First-principles data

α-cristobalite SiO$_{2}$(101) surface with 4.9 NH$_{2}$ groups per nm², etch step (*O)3Si(NH2) + HF(g) → (*O)2SiF(NH2) + *OH (HF breaking the Si-O back bond), 1.63 nm² supercell by r²SCAN+rVV10 (remark: this method missed its lab check on barriers; a higher saddle may lie on the way; the saddle covers only a later part of the step; the surface is metastable, as it has a lower form) -> activation barrier (from the adsorbed state) 1.42 eV, transition-state energy (relative to the separated reactants) 0.71 eV